First-principles data

Sc3O4 (space group P2/c) was studied in DFT (r2SCAN), where its atomic volume equals 12.1 Å^3/atom.
Within DFT (PBEsol), La2MgSiO6 (space group R-3) is found to have an atomic volume of 10.9 Å^3/atom.